Hf4Se6SnTe4 in P3m1, no. 156; r2SCAN+rVV10; theoretical band gap: 0.00 eV
CdPbSe2 in P63mc, no. 186, uniaxially strained by -1.5% along [11-20]; LDA; hole mass (harmonic mean over directions): 1.055 m_e; energy relative to the unstrained cell: 0.521 meV/atom; uniaxial stress, positive in tension: -0.413 GPa
Bi4Br3Ca4IO8 in Cm, no. 8, ε_biax = -0.5% in the (010) plane; PBEsol (remark: doubtful); hole mass (harmonic mean over directions): 1.726 m_e
Al4As3Sb in I-42m; HSE06; formation energy: -0.53 eV/atom
CdMgMn4S2Se4 in P1, no. 1; MACE-MPA-0 (machine-learned potential) (remark: not the ground state); lowest optical phonon at the zone centre (negative if imaginary): 41.51 cm⁻¹
GeSi5 in P-3m1, no. 164; PBEsol; volume: 20.5 Å³/atom
C18H12AgS12 in P-1, no. 2; SOGGA (remark: doubtful: it includes the strain energy of another functional's geometry); formation energy: 0.10 eV/atom
Ta3TiMo2Pt2 in I4mm; HSE06; density of states within about 0.2 eV of the Fermi level: 0.570 states/eV per atom